## Ca2Pt7AlAs3 (I-4m2)
r2SCAN meta-GGA results
bare intraband plasma frequency ħω_p: 2.33 eV
minimum Drude plasma frequency over polarization directions: 1.51 eV
lowest plasmon energy: 15.18 eV
−ε_1/ε_2 at 633 nm: 0.10
solar absorptance of an opaque sample: 44 %
luminous transmittance T_lum for a 10 nm thin film: 23 %

## TiNb2Rh (P4mm)
r2SCAN meta-GGA results
bare intraband plasma frequency ħω_p: 4.77 eV
minimum Drude plasma frequency over polarization directions: 3.75 eV
lowest plasmon energy: 11.17 eV
−ε_1/ε_2 at 633 nm: 0.34
solar absorptance of an opaque sample: 34 %
luminous transmittance T_lum for a 10 nm thin film: 20 %

## Y4AuPTe2 (P2/m)
r2SCAN+rVV10 results
bare intraband plasma frequency ħω_p: 2.60 eV
minimum Drude plasma frequency over polarization directions: 2.42 eV
lowest plasmon energy: 15.36 eV
solar absorptance of an opaque sample: 59 %
luminous transmittance T_lum for a 10 nm thin film: 61 %
hyperbolic window width: 0.00 eV

## UFe8Al4 (I4/mmm)
r2SCAN meta-GGA results
bare intraband plasma frequency ħω_p: 3.25 eV
minimum Drude plasma frequency over polarization directions: 3.12 eV
lowest plasmon energy: 16.79 eV
−ε_1/ε_2 at 633 nm: 0.36
solar absorptance of an opaque sample: 36 %
luminous transmittance T_lum for a 10 nm thin film: 21 %

## Y3CuGa3Sn2 (P-62m)
r2SCAN meta-GGA results
bare intraband plasma frequency ħω_p: 3.74 eV
minimum Drude plasma frequency over polarization directions: 3.64 eV
lowest plasmon energy: 13.97 eV
solar absorptance of an opaque sample: 42 %
luminous transmittance T_lum for a 10 nm thin film: 15 %
hyperbolic window width: 0.00 eV

## Ca5Pd4Ag (P4/mmm)
r2SCAN meta-GGA results
bare intraband plasma frequency ħω_p: 4.61 eV
minimum Drude plasma frequency over polarization directions: 4.01 eV
lowest plasmon energy: 9.76 eV
−ε_1/ε_2 at 633 nm: 1.7
solar absorptance of an opaque sample: 29 %
luminous transmittance T_lum for a 10 nm thin film: 48 %

## MgAg2Ga6 (P6/mmm)
r2SCAN meta-GGA results
bare intraband plasma frequency ħω_p: 8.99 eV
minimum Drude plasma frequency over polarization directions: 8.76 eV
lowest plasmon energy: 12.82 eV
−ε_1/ε_2 at 633 nm: 2.3
solar absorptance of an opaque sample: 13 %
luminous transmittance T_lum for a 10 nm thin film: 15 %

## PtCu4Ga (P-3m1)
r2SCAN meta-GGA results
bare intraband plasma frequency ħω_p: 7.28 eV
minimum Drude plasma frequency over polarization directions: 7.08 eV
lowest plasmon energy: 14.25 eV
−ε_1/ε_2 at 633 nm: 1.2
solar absorptance of an opaque sample: 28 %
luminous transmittance T_lum for a 10 nm thin film: 40 %

## Pd5Si (C2/m)
r2SCAN meta-GGA results
bare intraband plasma frequency ħω_p: 4.14 eV
minimum Drude plasma frequency over polarization directions: 3.84 eV
−ε_1/ε_2 at 633 nm: 0.53
solar absorptance of an opaque sample: 34 %
luminous transmittance T_lum for a 10 nm thin film: 24 %
hyperbolic window width: 0.00 eV

## Sr3Cu4Sn4 (Immm)
r2SCAN meta-GGA results
bare intraband plasma frequency ħω_p: 3.91 eV
minimum Drude plasma frequency over polarization directions: 3.14 eV
lowest plasmon energy: 12.05 eV
−ε_1/ε_2 at 633 nm: 0.08
solar absorptance of an opaque sample: 47 %
luminous transmittance T_lum for a 10 nm thin film: 40 %

## HfNiGe2 (P4/nmm)
r2SCAN meta-GGA results
bare intraband plasma frequency ħω_p: 4.32 eV
minimum Drude plasma frequency over polarization directions: 3.53 eV
lowest plasmon energy: 18.28 eV
−ε_1/ε_2 at 633 nm: 0.26
solar absorptance of an opaque sample: 37 %
luminous transmittance T_lum for a 10 nm thin film: 25 %

## La2PdCu (P2_1/m)
r2SCAN meta-GGA results
bare intraband plasma frequency ħω_p: 3.88 eV
minimum Drude plasma frequency over polarization directions: 3.62 eV
lowest plasmon energy: 10.95 eV
−ε_1/ε_2 at 633 nm: 0.37
solar absorptance of an opaque sample: 41 %
luminous transmittance T_lum for a 10 nm thin film: 37 %

## Sc2ZnGa2 (P4/mbm)
r2SCAN meta-GGA results
bare intraband plasma frequency ħω_p: 3.86 eV
minimum Drude plasma frequency over polarization directions: 3.57 eV
lowest plasmon energy: 14.04 eV
−ε_1/ε_2 at 633 nm: 0.20
solar absorptance of an opaque sample: 43 %
luminous transmittance T_lum for a 10 nm thin film: 26 %

## Ti8Sn2C3N3 (P-3m1)
r2SCAN meta-GGA results
bare intraband plasma frequency ħω_p: 3.05 eV
minimum Drude plasma frequency over polarization directions: 2.02 eV
lowest plasmon energy: 14.18 eV
−ε_1/ε_2 at 633 nm: 0.17
solar absorptance of an opaque sample: 42 %
luminous transmittance T_lum for a 10 nm thin film: 25 %

## YMgAgAl (F-43m)
r2SCAN meta-GGA results
bare intraband plasma frequency ħω_p: 5.25 eV
lowest plasmon energy: 12.38 eV
−ε_1/ε_2 at 633 nm: 0.11
solar absorptance of an opaque sample: 43 %
luminous transmittance T_lum for a 10 nm thin film: 33 %
average interband ε₂ between 800 and 2500 nm: 19

## La4AuGaN (Cmcm)
r2SCAN meta-GGA results
bare intraband plasma frequency ħω_p: 1.94 eV
minimum Drude plasma frequency over polarization directions: 0.95 eV
lowest plasmon energy: 11.14 eV
−ε_1/ε_2 at 633 nm: 0.03
solar absorptance of an opaque sample: 48 %
luminous transmittance T_lum for a 10 nm thin film: 31 %

## ZrTaP (Pnma)
r2SCAN meta-GGA results
bare intraband plasma frequency ħω_p: 3.30 eV
minimum Drude plasma frequency over polarization directions: 3.04 eV
lowest plasmon energy: 20.19 eV
solar absorptance of an opaque sample: 44 %
luminous transmittance T_lum for a 10 nm thin film: 20 %
hyperbolic window width: 0.00 eV

## Mg4Ag15Ga (P4/mmm)
r2SCAN meta-GGA results
bare intraband plasma frequency ħω_p: 7.72 eV
minimum Drude plasma frequency over polarization directions: 7.52 eV
lowest plasmon energy: 7.43 eV
−ε_1/ε_2 at 633 nm: 4.6
solar absorptance of an opaque sample: 14 %
luminous transmittance T_lum for a 10 nm thin film: 53 %

## Mg4Pt2InSi (P-6m2)
r2SCAN meta-GGA results
bare intraband plasma frequency ħω_p: 4.82 eV
minimum Drude plasma frequency over polarization directions: 1.31 eV
lowest plasmon energy: 14.40 eV
−ε_1/ε_2 at 633 nm: 0.16
solar absorptance of an opaque sample: 45 %
luminous transmittance T_lum for a 10 nm thin film: 32 %

## YRhAg2 (I4/mmm)
r2SCAN meta-GGA results
bare intraband plasma frequency ħω_p: 4.31 eV
minimum Drude plasma frequency over polarization directions: 4.06 eV
lowest plasmon energy: 6.96 eV
solar absorptance of an opaque sample: 48 %
luminous transmittance T_lum for a 10 nm thin film: 26 %
hyperbolic window width: 0.00 eV

## Fe3Co4 (R-3m)
r2SCAN meta-GGA results
bare intraband plasma frequency ħω_p: 6.91 eV
minimum Drude plasma frequency over polarization directions: 6.75 eV
lowest plasmon energy: 6.95 eV
−ε_1/ε_2 at 633 nm: 0.23
solar absorptance of an opaque sample: 34 %
luminous transmittance T_lum for a 10 nm thin film: 25 %

## V6WGe (Pm-3)
r2SCAN meta-GGA results
bare intraband plasma frequency ħω_p: 2.44 eV
lowest plasmon energy: 21.68 eV
−ε_1/ε_2 at 633 nm: 0.15
solar absorptance of an opaque sample: 34 %
luminous transmittance T_lum for a 10 nm thin film: 16 %
average interband ε₂ between 800 and 2500 nm: 77

## MgFeGe (P4/nmm)
r2SCAN meta-GGA results
bare intraband plasma frequency ħω_p: 4.71 eV
minimum Drude plasma frequency over polarization directions: 3.88 eV
lowest plasmon energy: 16.51 eV
−ε_1/ε_2 at 633 nm: 0.06
solar absorptance of an opaque sample: 47 %
luminous transmittance T_lum for a 10 nm thin film: 37 %

## La8MgGa2 (Immm)
r2SCAN meta-GGA results
bare intraband plasma frequency ħω_p: 2.42 eV
minimum Drude plasma frequency over polarization directions: 2.34 eV
lowest plasmon energy: 10.62 eV
−ε_1/ε_2 at 633 nm: 0.48
solar absorptance of an opaque sample: 33 %
luminous transmittance T_lum for a 10 nm thin film: 20 %

## NaBa3Si23 (Pm-3n)
r2SCAN meta-GGA results
bare intraband plasma frequency ħω_p: 1.72 eV
lowest plasmon energy: 14.14 eV
solar absorptance of an opaque sample: 55 %
luminous transmittance T_lum for a 10 nm thin film: 51 %
average interband ε₂ between 800 and 2500 nm: 29

## CaAu2Si (Cmcm)
r2SCAN meta-GGA results
bare intraband plasma frequency ħω_p: 5.29 eV
minimum Drude plasma frequency over polarization directions: 4.90 eV
lowest plasmon energy: 12.44 eV
−ε_1/ε_2 at 633 nm: 0.37
solar absorptance of an opaque sample: 36 %
luminous transmittance T_lum for a 10 nm thin film: 39 %

## Zr3Zn3Al2 (Cmcm)
r2SCAN meta-GGA results
bare intraband plasma frequency ħω_p: 2.40 eV
minimum Drude plasma frequency over polarization directions: 2.11 eV
lowest plasmon energy: 15.23 eV
−ε_1/ε_2 at 633 nm: 0.13
solar absorptance of an opaque sample: 45 %
luminous transmittance T_lum for a 10 nm thin film: 31 %

## MgNi6Al5 (Immm)
r2SCAN meta-GGA results
bare intraband plasma frequency ħω_p: 6.48 eV
minimum Drude plasma frequency over polarization directions: 6.17 eV
lowest plasmon energy: 17.70 eV
−ε_1/ε_2 at 633 nm: 0.01
solar absorptance of an opaque sample: 37 %
luminous transmittance T_lum for a 10 nm thin film: 42 %

## MnCoRuAl (F-43m)
r2SCAN meta-GGA results
bare intraband plasma frequency ħω_p: 3.21 eV
lowest plasmon energy: 18.98 eV
solar absorptance of an opaque sample: 45 %
luminous transmittance T_lum for a 10 nm thin film: 17 %
average interband ε₂ between 800 and 2500 nm: 29

## LaPd2P2 (I4/mmm)
r2SCAN meta-GGA results
bare intraband plasma frequency ħω_p: 4.31 eV
minimum Drude plasma frequency over polarization directions: 4.09 eV
lowest plasmon energy: 15.02 eV
solar absorptance of an opaque sample: 52 %
luminous transmittance T_lum for a 10 nm thin film: 37 %
hyperbolic window width: 0.00 eV

## Mg17Ga12 (I-43m)
r2SCAN meta-GGA results
bare intraband plasma frequency ħω_p: 3.98 eV
lowest plasmon energy: 12.87 eV
−ε_1/ε_2 at 633 nm: 1.1
solar absorptance of an opaque sample: 18 %
luminous transmittance T_lum for a 10 nm thin film: 11 %
average interband ε₂ between 800 and 2500 nm: 103

## ScNbCr4 (F-43m)
r2SCAN meta-GGA results
bare intraband plasma frequency ħω_p: 1.96 eV
lowest plasmon energy: 9.59 eV
solar absorptance of an opaque sample: 38 %
luminous transmittance T_lum for a 10 nm thin film: 14 %
average interband ε₂ between 800 and 2500 nm: 50